{"formula": "calcite-type indium orthoborate", "xc": "diffusion Monte Carlo on cohesion (with LDA's fixed nodes)", "cohesive energy by diffusion Monte Carlo [eV per atom]": 5.78}